Computed values

With PET-OMAD-S (machine-learned potential), we obtain for Ga₃AlIn₂P₄As₂ in C2 a VRH shear modulus G of 34.36 GPa, a modulus of elasticity (Hill average) of 88.54 GPa, a frequency of the highest optical mode at Γ in the computed cell of 399.4 cm⁻¹, a mixing energy relative to InAl₂P₂As and InGa₂P₂As in the Imm2 structure of -1.116 meV atom⁻¹, a Voigt-Reuss-Hill Poisson ratio ν_VRH of 0.288 and an empirical-model Hv of 5.189 GPa.